First-principles data

When MgAuGa [F-43m] is calculated with r²SCAN, the states at Fermi level with spin-orbit coupling is 0.38 per eV per atom.
When CuMnPtO6 (copper manganese platinum oxide) [P-31c] is calculated with r²SCAN, the states at Fermi level with spin-orbit coupling is 0.27 per eV per atom and the cohesive energy with spin-orbit coupling is 4.21 eV/atom.
When Ag4Te3Se2 [C2/m] is calculated with r²SCAN+rVV10, the states at Fermi level with spin-orbit coupling is 0.26 per eV per atom.
When the Ta-Zn compound TaZn5 [Cmmm] is calculated with r²SCAN, the states at Fermi level with spin-orbit coupling is 0.30 per eV per atom and the cohesive energy with spin-orbit coupling is 2.50 eV/atom.
When Y3FeSn3 [C2/m] is calculated with r²SCAN, the states at Fermi level with spin-orbit coupling is 0.45 per eV per atom.
We ran r²SCAN on the Cu-Au-Sn compound Cu3AuSn [P2_13] and found that its states at Fermi level with spin-orbit coupling is 0.40 per eV per atom.
We ran r²SCAN on the Ca-Au-In compound CaAu2In2 [Pnma] and found that its states at Fermi level with spin-orbit coupling is 0.35 per eV per atom.
We ran r²SCAN on the Ir-Pd-Al compound IrPdAl2 [Fm-3m] and found that its states at Fermi level with spin-orbit coupling is 0.40 per eV per atom.
When UVP (uranium vanadium phosphide) [Pnma] is calculated with r²SCAN, the states at Fermi level with spin-orbit coupling is 0.96 per eV per atom.
We ran r²SCAN on the La-Ru-Ir compound La5RuIr2 [Cm] and found that its states at Fermi level with spin-orbit coupling is 0.52 per eV per atom and its cohesive energy with spin-orbit coupling is 5.29 eV/atom.
When CaMn2PuO6 (calcium manganese plutonium oxide) [R3] is calculated with r²SCAN+U, the states at Fermi level with spin-orbit coupling is 0.43 per eV per atom.
When the Y-Ir-In-Ga compound Y2Ir5InGa2 [P4/mbm] is calculated with r²SCAN, the states at Fermi level with spin-orbit coupling is 0.43 per eV per atom.
We ran r²SCAN on the Mg-Hf-Zn-Sn compound MgHfZnSn [Pmmm] and found that its states at Fermi level with spin-orbit coupling is 0.33 per eV per atom.
We ran r²SCAN on AgBi2PdO6 (silver bismuth palladium oxide) [R3] and found that its states at Fermi level with spin-orbit coupling is 0.21 per eV per atom.
We ran r²SCAN on the Co-Ir compound CoIr5 [Amm2] and found that its states at Fermi level with spin-orbit coupling is 0.99 per eV per atom and its cohesive energy with spin-orbit coupling is 6.04 eV/atom.
When Sc2MgPt4Ga [P4/mmm] is calculated with r²SCAN, the states at Fermi level with spin-orbit coupling is 0.34 per eV per atom.